Computed values

WMo5 (P4/mmm) (lattice parameters set to Ta5W values) was studied in r²SCAN, where its mean distance to the nearest neighbour equals 2.838 Å and its mean distance from the Mo site to its first shell of neighbours equals 2.942 Å. Ga3ZnY2 (P3m1) was studied in r2SCAN+SOC, where its formation energy equals -0.70 eV/atom. Within HISS, TaMgN2 (R-3m) is found to have a volume of 10.2 Å³/atom. TiSc (P-3m1) ((4,4) superlattice) was studied in HSE06, where its net magnetic moment equals 0.28 μB/atom.